DFT results

We ran BLYP on monoclinic SnGeSTe (010) [Cm, No. 8] (8.4 Å thick) (remark: doubtful: it includes the strain energy of another functional's geometry) and found that its γ_surf is 0.01 J m⁻².
When rhombohedral IrRuSi4 (11-20) [R-3m, No. 166] (6.0 Å thick) is calculated with DFT-PBE, the γ_surf is 1.18 J m⁻².
When orthorhombic molybdenum diphosphide (010) [Cmc2_1, No. 36] (11.2 Å thick) is calculated with DFT-PBE (remark: doubtful: it includes the strain energy of another functional's geometry), the γ_surf is 1.28 J m⁻².
We ran DFT-PBE on tetragonal hafnium oxide (101) (11.9 Å thick) and found that its γ_surf is 1.13 J m⁻².
We ran PBE+U on the (010) surface of mohite (dicopper tin trisulfide) (11.4 Å thick) (remark: doubtful: it includes the strain energy of another functional's geometry) and found that its γ_surf is 0.48 J m⁻².
In the lab, Mo (Im-3m) shows a mean surface energy of 1.96 J/m² (solid-vapor, at the melting point). We ran PET-OMat-S (machine-learned potential) on bcc molybdenum (110) (17.6 Å thick) and found that its γ_surf is 2.78 J m⁻².
When TiO2 (rutile, P42/mnm) is measured, the mean surface energy is 2.2 J/m² (calorimetry). When orthorhombic titanium dioxide (010) [Pnma, No. 62] (3.7 Å thick) is calculated with revPBE, the γ_surf is 0.23 J m⁻².
We ran DFT-PBE on orthorhombic NiRu2Si6 (100) [Immm, No. 71] (5.8 Å thick) and found that its γ_surf is 1.26 J m⁻².
When monoclinic Sn4Ni3 (110) [C2/m, No. 12] (3.9 Å thick) is calculated with SevenNet-l3i5 (machine-learned potential), the γ_surf is 0.85 J m⁻².
We ran rigid-ion Morse (force field) on tetragonal SnGeO4 (001) [I4_1/a, No. 88] (8.2 Å thick) and found that its γ_surf is 0.99 J m⁻².
We ran PBE+D3(BJ) on the (101) surface of Bi2O2Te [I4/mmm] (3.8 Å film) and found that its γ_surf is 0.69 J m⁻².
When cubic indium nitride (110) [F-43m, No. 216] (8.9 Å thick) is calculated with DFT-PBE, the γ_surf is 1.27 J m⁻².
We ran vdW-DF-cx on the (100) surface of PdNi [Pmmn] (9.4 Å film) (remark: doubtful: it includes the strain energy of another functional's geometry) and found that its γ_surf is 2.42 J m⁻².
We ran EAM (force field) on tetragonal PdCoFe2 (110) [P4/mmm, No. 123] (7.8 Å thick) and found that its γ_surf is 1.74 J m⁻².
We ran DFT-PBEsol on hexagonal Cs2GeCS (11-20) [P-6m2, No. 187] (7.1 Å thick) (remark: doubtful: the cells may differ in a second way, such as a distortion that only some of them made, so their differences needn't come from the stated change) and found that its γ_surf is -0.36 J m⁻².
When tetragonal CoRuSi2 (110) [P4/mmm, No. 123] (6.2 Å thick) is calculated with WC (remark: doubtful: it includes the strain energy of another functional's geometry), the γ_surf is 1.43 J m⁻².